Task: estimate the r2SCAN result for a Se substitutional on O in monoclinic ZrO₂ (at the O site with 3 Zr neighbors (average distance 2.09 Å), spin moment 1 μB in the +3 charge state and 0 μB in the +2 charge state) (remark: it has rearranged away from the named sites; one charge is never the lowest (negative U); the host also self-traps holes; such barriers missed their lab check, and real ones can be far lower).
Answer: classical h⁺ capture barrier (CCD curve crossing, q_initial = +2) 0.00 eV and Marcus barrier for hole capture in charge state +2 0.01 eV